Calculated properties

RhMo2Te4 (P63/mmc) was studied in r2SCAN+rVV10, where its energy of formation equals -0.1 eV/atom.

orthorhombic Nb$_{3}$N$_{4}$ (Cmcm, #63) was studied in DFT (r2SCAN), where its density equals 7.29 g/cm³, its energy above competing phases equals 92 meV/atom, its cohesive energy equals 6.62 eV/atom and its states at Fermi level equals 0.33 per eV per atom.